| formula | symmetry | case | theory | result | expt. |
|---|---|---|---|---|---|
| La2Sn2O7 | Fd-3m | +2.25% shear strain between [001] and [110] | DFT-HSE06 | theoretical smallest direct gap 4.481 eV; energy relative to the unstrained cell 2.020 meV/atom; shear stress 2.059 GPa | unstrained La2Sn2O7 (pyrochlore, Fd-3m): band gap = 4.5 eV |
| CaH6LuNa | P-6 | -0.8% isotropic strain within the (11-20) plane | MN15 | theoretical smallest direct gap 6.549 eV | - |
| Bi2O2Te | I4/mmm | -0.5% uniaxial strain along [110] | MN12-SX | theoretical smallest direct gap 1.766 eV | - |
| Ge4SO7 | R3 | - | DFT-r2SCAN | theoretical smallest direct gap 0.841 eV | - |
| AlBr4Ga3S4 | Cm | - | DSH | theoretical smallest direct gap 4.682 eV | - |
| SrCaZnS3 | Cmcm | on the lattice of BaCaZnS3 | DFT-HSE06 | theoretical smallest direct gap 3.409 eV | - |
| Cl2OSe | P21/m | at 2 GPa | HSEsol | theoretical smallest direct gap 4.105 eV; median energy of the optical transitions 6.876 eV | - |
| Al4As2GaSb3 | I-4m2 | -0.5% isotropic strain within the (001) plane | DD-PBE0 | theoretical smallest direct gap 1.417 eV | - |